First-principles data

tetragonal Hg$_5$S$_3$Te$_2$ in #119 / MACE-MPA-0 (machine-learned potential) / volume: 30.9 Å³ per atom